First-principles data

## aqueous equilibrium [TeO(OH)5]⁻ + C6H6O2 ⇌ [TeO(C6H4O2)(OH)3]⁻ + 2 H2O, ligand, in any protonation state: catecholate
DLPNO-CCSD(T)/CBS//B3LYP-D4 plus ωB97M-V/SMD solvation with no outer waters results
remark: not checked against measurements, and ωB97M-V/SMD's mean absolute error on binding constants is 8.1 log units
log_10 K (25 °C): 6.5

## conversion of [Sb(OH)3] to [Sb(NH2OH)(OH)3] by uptake of one NH2OH molecule in water, ligand, in any protonation state: hydroxylamine
ωB97M-V/C-PCM//B3LYP-D4 with no outer waters results
remark: not checked against measurements, and ωB97M-V/SMD's mean absolute error on binding constants is 8.1 log units
log_10 K (25 °C): -0.9

## reaction [Mo(OH)4(H2O)2] + Cl⁻ + H⁺ ⇌ [MoCl(OH)3(H2O)2] + H2O in aqueous solution
ωB97M-V/C-PCM//B3LYP-D4 with no outer waters and a literature proton hydration energy results
remark: not checked against measurements, and ωB97M-V/SMD's mean absolute error on binding constants is 8.1 log units
log_10 K (25 °C): 9.5

## ligand-exchange equilibrium [SiO(OH)3]⁻ + C6H6O2 ⇌ [Si(C6H4O2)(OH)3]⁻ + H2O in water, ligand, in any protonation state: catecholate
ωB97M-V/SMD//B3LYP-D4 with 12 explicit outer waters results
remark: not checked against measurements, and ωB97M-V/SMD's mean absolute error on binding constants is 1.8 log units
log_10 K (25 °C): 1.0
standard reaction Gibbs energy at 25 °C: -5.6 kJ mol⁻¹

## uptake of one HF molecule by [TeF(OH)3(H2O)](aq) to produce [TeF2(OH)2](aq) with loss of 2 H2O
DLPNO-CCSD(T)/CBS//B3LYP-D4 plus ωB97M-V/SMD solvation with no outer waters results
remark: not checked against measurements, and ωB97M-V/SMD's mean absolute error on binding constants is 8.1 log units
log_10 K (25 °C): 8.2

## uptake of one C6H6O2 molecule by [MoO2(C6H5O2)(OH)(H2O)](aq) to produce [MoO2(C6H5O2)2](aq) with loss of 2 H2O, ligand, in any protonation state: catecholate
ωB97M-V/SMD//B3LYP-D4 with 12 explicit outer waters results
remark: not checked against measurements, and ωB97M-V/SMD's mean absolute error on binding constants is 1.8 log units
log_10 K (25 °C): -0.8
standard reaction Gibbs energy at 25 °C: 4.4 kJ mol⁻¹

## the aqueous equilibrium [NbO(OH)4(H2O)]⁻ + C2H2O4 ⇌ [NbO(C2O4)(OH)2(H2O)]⁻ + 2 H2O, ligand, in any protonation state: oxalate
PBE0-D3(BJ)/SMD//B3LYP-D4 with 12 explicit outer waters results
remark: not checked against measurements, and ωB97M-V/SMD's mean absolute error on binding constants is 1.8 log units
log_10 K (25 °C): 15.1

## aqueous complexation equilibrium Sb(OH)4⁻ + H⁺ + Cl⁻ = SbCl(OH)3⁻ + H2O
r2SCAN-D4/SMD//B3LYP-D4 with 12 explicit outer waters results
remark: not checked against measurements, and ωB97M-V/SMD's mean absolute error on binding constants is 1.8 log units
log_10 K (25 °C): 7.6

## the aqueous equilibrium [Ti(OH)4(H2O)2] + C3H4O4 ⇌ [TiO(C3H2O4)(H2O)3] + 2 H2O, ligand, in any protonation state: malonate
PBE0-D3(BJ)/SMD//B3LYP-D4 with 12 explicit outer waters results
remark: not checked against measurements, and ωB97M-V/SMD's mean absolute error on binding constants is 1.8 log units
log_10 K (25 °C): 11.6

## the aqueous equilibrium [Si(OH)4] + C6H8O7 ⇌ [Si(C6H6O7)(OH)2(H2O)] + H2O, ligand, in any protonation state: citrate
ωB97M-V/SMD//B3LYP-D4 with 12 explicit outer waters results
remark: not checked against measurements, and ωB97M-V/SMD's mean absolute error on binding constants is 1.8 log units
log_10 K (25 °C): 0.3
standard reaction Gibbs energy at 25 °C: -1.6 kJ mol⁻¹

## aqueous-phase ligand substitution step [WO2F3(OH)]²⁻ + HF ⇄ [WO2F4]²⁻ + H2O
DLPNO-CCSD(T)/CBS//B3LYP-D4 plus ωB97M-V/SMD solvation with no outer waters results
remark: not checked against measurements, and ωB97M-V/SMD's mean absolute error on binding constants is 8.1 log units
log_10 K (25 °C): 7.7

## the aqueous equilibrium [WO(O2)2(H2O)2] + H2O2 ⇌ [WO(HO2)(H2O2)(O2)(OH)] + H2O, ligand, in any protonation state: peroxide
PBE0-D3(BJ)/SMD//B3LYP-D4 with no outer waters results
remark: not checked against measurements, and ωB97M-V/SMD's mean absolute error on binding constants is 8.1 log units
log_10 K (25 °C): -5.2